Simulation summary

TASK on r2SCAN geometries predicts that AlN (space group P6_3mc) doped with 6.7×10²⁰ cm⁻³ of C replacing 1.39% of the Al atoms (periodic array of neutral dopants, at the undoped r2SCAN lattice, site symmetry m, no spin-orbit coupling) (remark: not checked against measurements; another form is close in energy, and other methods may prefer it) has a theoretical center energy of the second-lowest minority-spin in-gap band relative to Ev of 5.47 eV, a theoretical bottom of the second-lowest minority-spin impurity band in the gap above the valence band edge of 5.38 eV, a theoretical second-lowest minority-spin in-gap impurity band, top above E_VBM of 5.50 eV, an occupancy of the second-lowest minority-spin band of impurity states in the forbidden gap of 0.0 %, a C share of the second-lowest minority-spin impurity band in the gap of 50 % and a percentage of the second-lowest-energy minority-spin dopant-induced gap band residing on atoms next to carbon of 12 %. LAK on r2SCAN geometries gives heavily C-doped InAlP2 (P-4m2) with 3.12% substitution on the In sublattice (3.4×10²⁰ cm⁻³) (ordered alloy, periodic array of neutral dopants, at the undoped r2SCAN lattice, site symmetry m, no spin-orbit coupling) (remark: not checked against measurements; another form is close in energy, and other methods may prefer it) a theoretical center energy of the second-lowest minority-spin in-gap band relative to Ev of 2.18 eV, a theoretical bottom of the second-lowest minority-spin impurity band in the gap above the valence band edge of 1.94 eV, a theoretical second-lowest minority-spin in-gap impurity band, top above E_VBM of 2.36 eV, an occupancy of the second-lowest minority-spin band of impurity states in the forbidden gap of 0.0 %, a C share of the second-lowest minority-spin impurity band in the gap of 13 % and a percentage of the second-lowest-energy minority-spin dopant-induced gap band residing on atoms next to carbon of 23 %.